FeTe (space group P6$_{3}$/mmc) by LDA => average DOS within approximately ±0.4 eV of the Fermi level 1.173 states/eV per atom, spin polarization ratio near the Fermi energy -41.50 %, largest local magnetic moment (spin contribution) 2.114 μB [experiment: FeTe (P4/nmm): ordered moment 2.3 μB (for Fe, approximate)]
In$_{2}$SiGeO$_{7}$ (space group Imma) by MACE-MPA-0 (machine-learned potential) (remark: doubtful: the cell and its end members may not have kept one structure) => mixing enthalpy with respect to Fd$\bar{3}$m In$_{2}$Si$_{2}$O$_{7}$ and Fd$\bar{3}$m In$_{2}$Ge$_{2}$O$_{7}$ -3.127 meV/atom
V$_{4}$ZnAlN$_{2}$ (space group P$\bar{6}$m2) by PBEsol => resistivity ρ at 300 K 27.4 μΩ·cm
Mg$_{3}$La$_{3}$CuAu$_{2}$Zn$_{3}$ (space group Imm2) by PBEsol => polycrystalline P-wave velocity 3.610 km/s, transverse sound velocity v$_{t}$ of the polycrystalline aggregate 1.724 km/s, Debye temperature from elastic constants 208.4 K
ZrRu$_{2}$Sn (space group Fm$\bar{3}$m), +1% biaxial strain in the (001) plane by HSE06 => wavenumber of the lowest-lying optical phonon at the Brillouin zone centre (negative if imaginary) 183.1 cm⁻¹
K$_{4}$SiGeP$_{4}$ (space group I222), -2% uniaxial strain along [001] by PET-MAD-S 1.6+D3(BJ) (machine-learned potential) => volume 26.7 Å³ per atom
CsRb$_{3}$Au$_{2}$HCl (space group Pm) by PBEsol => formation energy per atom -0.56 eV/atom
InGa4AsN3Sb (space group Cm) by HSE06 => computed bandgap 0.00 eV
GaAl$_{3}$As$_{4}$ (space group P$\bar{4}$3m), -1.5% biaxial strain in the (001) plane by HSE06 => computed lowest direct bandgap 2.004 eV [experiment: unstrained Ga0.25Al0.75As (alloy, F-43m): smallest direct gap 2.42 eV (300 K, Schottky barrier photoresponse)]
Ti$_{3}$Ta$_{2}$NbMn$_{3}$Ru$_{3}$ (space group Cmm2) by r2SCAN => formation energy per atom -0.43 eV/atom
Na$_{2}$BaSrBi$_{2}$ (space group P$\bar{4}$m2) by r2SCAN => volume 41.1 Å³ per atom
In$_{6}$PAs$_{4}$Sb (space group Pmm2) by GFN1-xTB (tight binding) => volume 28.8 Å³ per atom
As$_{2}$S$_{5}$ (space group Fdd2) by PET-MAD-S 1.6 (machine-learned potential) => volume 30.4 Å³ per atom
Mo$_{3}$Cu (space group P2/m) by PBEsol => K$_{0}$ 245 GPa
Ni$_{5}$SnSb (space group P4/mmm) by HSE06 => average DOS within approximately ±0.2 eV of the Fermi level 0.344 states/eV per atom
CrPd$_{4}$ (space group I4/m) by PBEsol (remark: not the ground state) => K$_{0}$ 187 GPa